the gas-phase dissociation Ir(C5Me5)(CO)2⁺ → Ir(C5Me5)(CO) + CO⁺ was studied in ωB97M-V//ωB97X-D3(BJ) (remark: not checked against measurements; a ground state's spin is unsure), where its dissociation energy (T = 0 K) equals 10.33 eV. Cl atom loss from gas-phase InCl2(NiPr2)⁻ to give InCl(NiPr2)⁻ was studied in ωB97M-V//ωB97X-D3(BJ) (remark: not checked against measurements), where its dissociation energy (T = 0 K) equals 3.05 eV. the gas-phase dissociation InH(OMe)⁻ → In(OMe) + H⁻ was studied in ωB97M-V//ωB97X-D3(BJ) (remark: not checked against measurements), where its dissociation energy (T = 0 K) equals 1.97 eV. Within ωB97M-V//ωB97X-D3(BJ), the gas-phase dissociation GeCl2(OiPr)⁺ → GeCl(OiPr) + Cl⁺ (remark: not checked against measurements; the ion is at best metastable) is found to have a dissociation energy (T = 0 K) of 6.96 eV. the gas-phase dissociation nPrSH⁺ → C2H5⁺ + CH2SH (parent molecule: 1-propanethiol) was studied in ωB97M-V//ωB97X-D3(BJ) (remark: not checked against measurements), where its dissociation energy (T = 0 K) equals 2.40 eV. the gas-phase dissociation Se(SiMe3)2⁺ → Se(SiMe3) + SiMe3⁺ was studied in ωB97M-V//ωB97X-D3(BJ) (remark: not checked against measurements), where its dissociation energy (T = 0 K) equals 1.82 eV. Within ωB97M-V//ωB97X-D3(BJ), H atom loss from gas-phase PH(OH)⁻ to give P(OH)⁻ (remark: not checked against measurements) is found to have a dissociation energy (T = 0 K) of 3.26 eV. Br atom loss from gas-phase GeHBr3⁻ to give GeHBr2⁻ was studied in ωB97M-V//ωB97X-D3(BJ) (remark: not checked against measurements), where its dissociation energy (T = 0 K) equals 1.77 eV.